Simulation summary

[r²SCAN+rVV10] In4Sb3P in Pmm2: calculated band gap Eg = 0.0 eV
[DFT-r2SCAN] γ′-Fe4N in Pm-3m: calculated band gap Eg = 0.0 eV
[r²SCANh] Mg2Ga2(CN2)5 in P-1: calculated band gap Eg = 3.9 eV
[DD-r²SCANH with spin-orbit coupling] monoclinic KAsS₂ in C2/c, no. 15: calculated band gap Eg = 3.0 eV
[DD-r²SCANH with spin-orbit coupling] ScMoB4 in Pbam: calculated band gap Eg = 0.3 eV
[DFT-HSE06] rhombohedral Ru₂Ni₂La₂PbSrO₁₂ in R3, no. 146: calculated band gap Eg = 2.0 eV
[DFT-HSE06] orthorhombic Mg₂Si₅O₁₂ in Ima2, no. 46: calculated band gap Eg = 6.9 eV
[DFT-HSE06] tetragonal FeCu₂SiSe₄ in I4̄2m, no. 121: calculated band gap Eg = 2.1 eV